Simulation summary

We ran PET-OMat-S (machine-learned potential) on La2CuGaAl6 (P4mm) and found that its wavenumber of the lowest-lying optical phonon at the Brillouin zone centre (negative if imaginary) is 71.68 cm⁻¹. We ran AM05 on cubic B4AsP3 (P-43m, No. 215) and found that its formation enthalpy is -0.32 eV atom⁻¹.